Computed values

| formula | symmetry | system | theory | remark | result |
|---|---|---|---|---|---|
| polar orthorhombic (space group No. 29) HfO$_{2}$ co-substituted with Al (12.5% of cation sites) and Ti (6.25% of cation sites) plus compensating O-site vacancies (3.12% of O sites) | - | zero external stress, random alloy modelled by one Hf$_{26}$Al$_{4}$Ti$_{2}$O$_{62}$ SQS | r²SCAN | not checked against measurements; the polar phase is strongly distorted | mean electronic dielectric constant 4.58 |
| gas-phase dissociative ionization e⁻ + IrH(chd) → IrH⁺ + chd + 2 e⁻ | - | chd: 1,3-cyclohexadiene | r²SCAN-D4//ωB97X-D3(BJ) | not checked against measurements | thermodynamic energy threshold E$_{thr}$ at 0 K 12.08 eV |
| gas-phase reaction Ti(N(CH3)2)3Cp → Ti(CH3NCH2)(N(CH3)2)Cp + HN(CH3)2 | - | - | ωB97M(2)//PBE0-D3(BJ) | the same calculation in ωB97M-V missed its lab check on main-group barriers; the saddle lies below the separated products | enthalpy of activation at 298 K for a single step 117.8 kJ/mol |
| formation of the TiCl⁺/Br⁻ ion pair in electron collisions with free TiClBr molecules | - | - | PBE0-D3(BJ)//ωB97X-D3(BJ) | not checked against measurements | thermodynamic energy threshold E$_{thr}$ at 0 K 8.10 eV |
| ionization of the monoanion [BF$_{3}$(OH)]⁻ to the dianion [BOF$_{3}$]²⁻ and H⁺ in aqueous media | - | - | r²SCAN-D4/SMD//B3LYP-D4 with no outer waters and a literature proton hydration energy | the same calculation in ωB97M-V/SMD missed its lab check; the method's mean absolute error on like measurements is 4.0 log units | acid dissociation exponent at 25 °C 28.2 |
| gas-phase reaction MoCl4(thf)2 → MoCl4(thf) + THF | - | thf: tetrahydrofuran | a collision-limit estimate on r²SCAN-D4//PBE0-D3(BJ) | not checked against measurements; at the collision or kT/h limit | upper bound on log10(k∞/s⁻¹) at 200 °C 13.0 |
| cubic W | Pm$\bar{3}$n | cobalt interstitial defect | r²SCAN | - | partial charge on cobalt from Bader analysis -0.86 e; local magnetic moment on Co 0.73 Bohr magnetons; V$_{rel}$ 14.8 Å³; minimum Co-W distance 2.20 Å |
| Ta$_{36}$Al$_{54}$N$_{10}$ (amorphous) | - | rapidly cooled from the liquid state | PBEsol | a learned potential made the glass | typical nearest-neighbour N–N separation 3.15 Å; typical distance from N to its nearest Ta neighbor 2.06 Å; typical distance from N to its nearest Al neighbor 2.02 Å; typical nearest-neighbour Ta–Ta separation 2.83 Å; typical distance from Ta to its nearest Al neighbor 2.70 Å; typical nearest-neighbour Al–Al separation 2.61 Å |
| V_O–N complex near the a-Al$_{2}$O$_{3}$/a-InGaZnO$_{4}$ interface | - | a-Al$_{2}$O$_{3}$ side of interface 2, d = 2.0 Å | HSE06 | one site in one model; its depth differs with its charge | net spin moment of the cell at charge +1 0.00 Bohr magnetons; minimum bond length at the N atom (N–O bond), charge state +1 1.57 Å; partial charge of the nitrogen atom from intrinsic atomic orbitals, charge state +1 -0.70 e |
| 6-atom Rh cluster on β-Si$_{3}$N$_{4}$(10$\bar{1}$0) with 4.5 NH$_{2}$ and 4.5 NH per nm² | - | putative global minimum, unreacted with the surface | PBEsol | the same calculation in r2SCAN+rVV10 missed its lab check; an atom lies within the surface; may include a change of the surface itself | adatom detachment energy (one atom, final state an isolated adatom) 2.31 eV |
| LaPd5 | P6/mmm | r2SCAN structure | r²SCAN+SOC | - | mean Fermi velocity v$_{F}$ 3.70 ×10⁵ m/s |
| rutile TiO$_{2}$/SnO$_{2}$ (100) superlattice | - | 2 and 1 cation planes in turn, stress-free, space group Pnn2, the ideal rutile cell's axes | LDA | the same calculation in PBEsol on the r2SCAN+rVV10 structure missed its lab check; the rutile cell can't hold a distortion that may lower it | optical dielectric constant along the a axis 5.88; ion-clamped dielectric constant along b 6.04; electronic (ion-clamped) permittivity along c 7.17 |
| orthorhombic Pd4 Sc5 Si6 | Immm | r2SCAN-relaxed structure, a < b < c | LAK + Boltzmann transport with a constant mean free path | the same calculation in r2SCAN missed its lab check; so anisotropic that a polycrystal's value can lie far from the mean | 1/(e·abs(mean R$_{H}$)) at 295 K 2.31 ×10²² cm⁻³; μ$_{H}$/λ at 295 K (mean free path λ in nm) 0.746 cm2/V·s |
| Mo(110) with an adatom | - | reaction Mo(HCOO)* → Mo(HCOO)(g) at the added Mo atom (originally bonded to 4 Mo), lateral cell area of 1.75 nm² | RPBE//r²SCAN+rVV10 | not checked against measurements | desorption energy (E$_{des}$) of the etch product 5.19 eV |
| the reactant complex of the gas-phase abstraction WH2Cp2 + CH3 → WHCp2 + CH4 | - | doublet | PW6B95-D3(BJ)//ωB97X-D3(BJ) | not checked against measurements; strong spin-orbit coupling is left out | relative enthalpy at 298 K (vs. separated reactants) -5.7 kJ/mol |
| short-circuited Ru(0001)/Hf$_{0.5}$Zr$_{0.5}$O$_{2}$(111)/Ru(0001) capacitor with a polar Pca2_1 film | - | 6 cation planes thick, ordered alloy, hcp Ru strained to fit the film, abrupt single-domain model, polarization counted from cubic fluorite, with La in place of all the outermost cations and 1/2 O removed for each outermost cation at its top interface, polarized away from the top interface, at the interface that the polarization points toward | r²SCAN+rVV10 | not checked against measurements | interface distance d from the film's terminal cations to the electrode's first atomic layer 2.82 Å; first-layer buckling of the electrode 0.17 Å; σ$_{Bader}$ (electrode half next to the interface) -0.63 e/nm²; ⟨q$_{Bader}$⟩ of the film's outermost O atoms -1.27 e; maximum protrusion of film oxygen beyond the film's outermost cations 0.81 Å |
| B31 NiSi | - | aluminum on the silicon site | r²SCAN | not checked against measurements | minimum principal component of the elastic dipole tensor (positive = expansive) 1.4 eV; intermediate eigenvalue of the elastic dipole tensor (positive for lattice expansion) 1.8 eV; largest principal value of the elastic dipole tensor (positive for lattice expansion) 2.2 eV |
| diamond cubic Si | - | carbon–fluorine defect pair (C$_{i}$–F$_{i}$), charge -1, Cs symmetry, local vibrational mode: the highest of 3 found about its light atoms | r²SCAN | further local modes may be missing | harmonic isotope shift ν(¹³C) − ν(¹²C) for substitution of the defect C atom -31.0 cm-1 |
| amorphous TiO2 with 4.1 OH per nm² | - | reaction O-H* + MoO2Cl2 → O-MoO2Cl* + HCl at a full inhibitor layer of acetic acid (bound by AcOH + OH* → C2H3O2* + H2O; 4.1 per nm²), less one molecule per cell,, 1.46 nm² cell, gas at 10 Pa | transition-state theory on ωB97M-V//r²SCAN+rVV10 | not checked against measurements; one patch of a glass that a learned potential made; with estimated vibrations | Arrhenius activation energy of the surface reaction starting from the adsorbed state at 400 °C 0.84 eV; log10 of the rate constant from the adsorbed state in s⁻¹ at 400 °C 6.9; log10 of the reverse rate constant in s⁻¹ at 400 °C 8.7; log10 of the probability of reaction per gas-surface collision at 400 °C -3.7 |
| rock salt GaN with Ti on 12.5% of the cation sites and compensating vacancies on 4.17% of the cation sites | - | stress-free, one quasi-random Ga40Ti6N48 cell | r²SCAN+rVV10 | - | volume per cation 18.74 Å³ |
| gas-phase dissociative ionization e⁻ + GaHMeCl → GaHCl⁺ + CH3 + 2 e⁻ | - | - | PBE0-D3(BJ)//ωB97X-D3(BJ) | not checked against measurements | thermodynamic energy threshold E$_{thr}$ at 0 K 10.67 eV |
| Te-doped 4H-SiC (P6₃mc, 3.0×10²¹ cm⁻³, 6.25% of Si sites substituted) | - | periodic supercell, dopant charge state q = 0, k site next to 4 C, undoped r2SCAN cell parameters, site point group C$_{s}$, SOC not included | HSE06 on r²SCAN geometries | not checked against measurements; its carriers are neither clearly free nor bound | calculated average energy above E$_{v}$ of the dopant-induced gap band in the majority-spin channel 2.24 eV; calculated lower edge of the spin-up (majority) impurity band in the bandgap relative to E$_{V}$ 1.28 eV; calculated energy from the top of the valence band to the top of the majority-spin impurity band within the bandgap 2.73 eV; in-gap impurity band filling (majority spin) 98 %; dopant (Te) contribution to the spin-majority defect band in the gap 35 %; fraction of the majority-spin in-gap impurity band localized on the nearest neighbors of Te 35 % |
| Co/Si-terminated CoSi$_{2}$(110) with adsorbed CO | - | - | detailed balance with unit sticking on rev-vdW-DF2 | this method missed its lab check on binding energies | log10(k$_{des}$/s⁻¹) at 200 °C -1.8; log10(k$_{des}$/s⁻¹) at 300 °C 1.2; log10(k$_{des}$/s⁻¹) at 400 °C 3.3 |
| the gas-phase dissociative electron attachment e⁻ + (SiMe2OMe)2O → CH3Si(O)(CH3)OSi(CH3)2OCH3⁻ + CH3 | - | parent molecule: 1,3-dimethoxytetramethyldisiloxane | B2GP-PLYP-D3(BJ)//ωB97X-D3(BJ) | not checked against measurements | thermodynamic energy threshold E$_{thr}$ at 0 K 0.52 eV |